DFT results

AgNCO (R-3), In on the Ag site, 1 of 6 replaced by OFR2 (remark: doubtful: it includes the strain energy of another functional's geometry) → substitution energy 0.01 eV
Tl2TaCl6 (P-3m1) by DFT-r2SCAN → elastic constant C33 24.03 GPa, elastic constant C44 1.63 GPa, Poisson's ratio (Hill average) 0.342
P4N3Cl11 (R3), C substituting for N, 1 in 6 by HSE03 → calculated widest gap near the Fermi level 2.389 eV, calculated gap between filled and empty levels 1.415 eV, net spin moment of the cell 1 μB, largest spin moment on one atom 0.407 μB
Ni3GeSe4 (I-42m) by DFT-HSE06 → calculated band gap 0.00 eV
BaBe2ZnB2O6F2 (P-3), neutral F vacancy, 42-atom cell by r2SCAN+rVV10 → net spin moment of the cell 1 μB, largest spin moment on one atom 0.047 μB
YRhF6 (R-3) by DFT-HSE06 (remark: doubtful: it relaxed to a cell whose proportions differ from the given one's by over 8%) → calculated widest gap near the Fermi level 4.434 eV, calculated gap between filled and empty levels 4.434 eV
Cd3ZnS3Te (P3m1), (11-20) face, 4.1 Å slab by DFT-HSE06 → mean distance to the nearest neighbour 2.427 Å, distance between the film's outermost nuclei 3.284 Å, shortest distance between two atoms 2.265 Å
In6Ga2Se7S (P3m1), neutral In self-interstitial, 48-atom simulation cell, with respect to the elemental phases by HSE06+D3(BJ) (remark: doubtful: it includes the strain energy of another functional's geometry) → formation energy 1.41 eV